According to r²SCAN, KNaThF6 (P-3) has a mean vibrational wavenumber of the K sublattice of 135 cm-1, a mean vibrational wavenumber of the Na sublattice of 178 cm-1, a mean vibrational wavenumber of the Th sublattice of 133 cm-1 and a mean vibrational wavenumber of the F sublattice of 259 cm-1.
At the r²SCAN level, La2O2Te (lanthanum oxytelluride) (P63/mmc, No. 194) shows a mean vibrational wavenumber of the La sublattice of 130 cm-1, a mean vibrational wavenumber of the O sublattice of 320 cm-1 and a mean vibrational wavenumber of the Te sublattice of 105 cm-1.
According to r2SCAN+rVV10, CsTmZnSe3 (Cmcm, No. 63) has a mean vibrational wavenumber of the Cs sublattice of 59 cm-1, a mean vibrational wavenumber of the Tm sublattice of 100 cm-1, a mean vibrational wavenumber of the Zn sublattice of 145 cm-1 and a mean vibrational wavenumber of the Se sublattice of 142 cm-1.
At the r²SCAN level, La2MnN3 (Immm, No. 71) shows a mean vibrational wavenumber of the La sublattice of 135 cm-1, a mean vibrational wavenumber of the Mn sublattice of 235 cm-1 and a mean vibrational wavenumber of the N sublattice of 383 cm-1.
At the r2SCAN+rVV10 level, BiGeTe3 (C2/m) shows a mean vibrational wavenumber of the Bi sublattice of 67 cm-1, a mean vibrational wavenumber of the Ge sublattice of 99 cm-1 and a mean vibrational wavenumber of the Te sublattice of 89 cm-1.
At the r²SCAN level, Hf5CuSb3 (P63/mcm, No. 193) shows a mean vibrational wavenumber of the Hf sublattice of 115 cm-1, a mean vibrational wavenumber of the Cu sublattice of 157 cm-1 and a mean vibrational wavenumber of the Sb sublattice of 145 cm-1.
At the r2SCAN+rVV10 level, CsLuCdTe3 (Cmcm) shows a mean vibrational wavenumber of the Cs sublattice of 53 cm-1, a mean vibrational wavenumber of the Lu sublattice of 83 cm-1, a mean vibrational wavenumber of the Cd sublattice of 102 cm-1 and a mean vibrational wavenumber of the Te sublattice of 99 cm-1.
According to r²SCAN, Gd2Si2O7 (gadolinium disilicate) (P41212, No. 92) has a mean vibrational wavenumber of the Gd sublattice of 142 cm-1, a mean vibrational wavenumber of the Si sublattice of 580 cm-1 and a mean vibrational wavenumber of the O sublattice of 481 cm-1.